CCHCHC adsorbed on Ru(0001) precovered with 2.0 CN per nm², 1.02 nm² cell | rev-vdW-DF2 (remark: this method missed its lab check on clean surfaces) | formation energy (against CH4(g) and H2(g)): 3.49 eV | change in adsorption energy from the clean surface (positive if weaker): 0.11 eV
CH3CHC(O)CCHC adsorbed on Mo(110) | rev-vdW-DF2 (remark: this method missed its lab check) | formation energy (against CH4(g), H2O(g) and H2(g)): 4.35 eV